SrMgYTaO6 in F-43m, no. 216
functional: SCAN
mean electron effective mass: 0.86 electron masses

Ta2W3Co4 in P-3m1, on the lattice of Ta2W3Mo4
functional: BEEF-vdW
density of states within about 0.2 eV of the Fermi level: 0.761 states/eV per atom
spin polarisation near the Fermi level: 11.07 %
largest spin moment on one atom: 1.616 μB